The (1 0 0) facet of Pd$_{3}$Ag$_{4}$ (space group Immm) (7.0-Å-thick slab) was studied in r2SCAN, where its electronic density of states near the Fermi level (within about 0.2 eV) equals 0.385 states/eV per atom.
The (10-10) surface of Pd5Ni (space group R32) (8.1 Å film) was studied in r2SCAN, where its electronic density of states near the Fermi level (within about 0.2 eV) equals 1.019 states/eV per atom, its spin polarization P close to the Fermi level equals -59.99 % and its largest atomic spin magnetic moment equals 1.306 μ_B.